Calculated properties

crystal	symmetry	theory	remark	result
PtZn	Pmmn, orthorhombic	GGA-PBEsol	-	elastic Debye temperature 265.6 K
ZrCrIr6	P4/mmm, tetragonal	HSE	-	density of states within about 0.2 eV of the Fermi level 0.540 states/eV per atom; spin polarisation near the Fermi level 11.89 %; largest spin moment on one atom 2.882 μB
MnNi2InN	P4/mmm, tetragonal	vdW-DF2	-	density of states within about 0.2 eV of the Fermi level 0.701 states/eV per atom; spin polarisation near the Fermi level -9.12 %; largest spin moment on one atom 2.420 μB
Zr2PdNiSi4	Pm, monoclinic	LDA	doubtful: it includes the strain energy of another functional's geometry	formation energy -0.5 eV per atom